Calculated properties

1. gaseous CdF2, name: cadmium difluoride: binary-encounter-Bethe (BEB) theory on Hartree-Fock orbitals with an ωB97M-V threshold (remark: not checked against measurements) total electron-impact ionization cross section at 15 eV 0.139 Å², total electron-impact ionization cross section at 20 eV 0.990 Å²
2. hydrolytic Si–N scission mediated by aqueous NH3 in a Si(NH2)(OH)2-NHSiH3 cluster representing silicon nitride, with 3 extra explicit water molecules and 1 M etchant, via an associative route other than the lowest route identified: LC-ωPBE-D3(BJ)/SMD//B3LYP-D4 (remark: this method missed its lab check; ωB97M-V's Si-N barriers are far below those from measured etch rates) Gibbs energy barrier at 25 °C (largest rise from the reactants or any minimum reached first) 49.0 kJ/mol
3. Al2O3 on cation-terminated In0.5Ga0.5As(001), In atom (bonded to 1 O at 2.37 Å, 2 As at 2.77 to 2.79 Å and 1 Al at 2.79 Å; 1.4 Å from the defect's centre; 0.1 Å into the amorphous Al2O3 from the interface) at an O vacancy (charge 0; 0.8 Å into the amorphous Al2O3 from the interface) in a stack: PBEsol ΔSCF on HSE06 geometries (remark: atoms' shifts narrowly missed their lab check; one small model of the interface; the alloy is an ordered stand-in; atoms move off their sites) core-level In 3d binding-energy shift (relative to the same atom without the defect) -0.40 eV, initial-state part of the In 3d shift (relative to the same atom without the defect) -0.41 eV, final-state (screening) part of the In 3d shift (relative to the same atom without the defect) 0.01 eV
4. protolysis transition state (WCl6 + (CH3)3CNH2 → W((CH3)3CNH)Cl5 + HCl, gas phase), on the singlet surface: ωB97X-D3(BJ) magnitude of the imaginary frequency 169 cm-1, total Hirshfeld charge on the first reactant's atoms -0.16 e
5. bare anatase-phase TiO2 (101) substrate, Ta atom (bonded to 5 Cl, and to O of the surface) of intact adsorbed TaCl5, θ = 0.86 nm⁻²: r2SCAN ΔSCF on r2SCAN+rVV10 geometries (remark: not checked against measurements; less sure for a transition metal in a compound) core-level Ta 4f7/2 binding-energy shift (relative to Ta bonded to 5 Cl in gaseous TaCl5) -1.60 eV, initial-state part of the Ta 4f7/2 shift (relative to Ta bonded to 5 Cl in gaseous TaCl5) -0.29 eV, final-state (screening) part of the Ta 4f7/2 shift (relative to Ta bonded to 5 Cl in gaseous TaCl5) -1.31 eV
6. wet-etch step in which aqueous F⁻ with NH4⁺ cleaves the Si-Si bond of Si(SiH3)3-SiH3 (cluster model of Si), 3 extra explicit H2O, [preassociated etchant] = 1 M, direct route, no adduct: LC-ωPBE-D3(BJ)/SMD//B3LYP-D4 (remark: this method missed its lab check; no saddle was found, so a constrained structure stands in for it) Gibbs energy of the first transition state relative to the separated reactants (Si-F forms and Si-Si breaks, 25 °C) 156.0 kJ/mol
7. alpha-Al2O3, N incorporated on the O sublattice adjacent to Cu in an interstitial position, charge -1, spin 1/2, about C1 symmetry, nucleus: O with 3 Al at 1.82 to 1.88 Å and 1 Cu at 2.01 Å, 2.53 Å from the atom with the most spin: HSE (remark: this charge is never the stable one) net p spin on the atom (in its PAW sphere) 0.085 electrons
8. clean InN(0001)-2×2 with In adatoms, reaction SiH2Cl2(g) → SiH2Cl* + Cl* (dissociative adsorption; SiH2Cl goes to the In adatom and Cl to the In rest atom) at an adatom and the nearest rest atom (bare In and bare In), 1.30 nm² cell: RPBE//r2SCAN+rVV10 (remark: r2SCAN+rVV10 missed its lab check on barriers; a lower path may exist; the path was followed in a higher electronic state) activation barrier (from the adsorbed state) 0.63 eV, overall barrier (largest rise from any state to a later one) 0.88 eV